trigonal TiSn$_3$S$_7$Te in P3m1, trigonal, uniaxial [11$\bar{2}$0] strain of +1.2% | r²SCAN+rVV10 | volume 23.4 Å³/atom
hexagonal Ti$_3$Co$_3$GeSi$_2$ in P$\bar{6}$, hexagonal, uniaxial [0001] strain of -1.5% | r2SCAN | mean transverse strain 0.507 %